Computed values

crystal; space group; case; theory; remark; substitutional energy [eV]
InAlAsSb; R3m; Ge substituting for As, 1 in 7; optB88-vdW; doubtful: it includes the strain energy of another functional's geometry; 0.66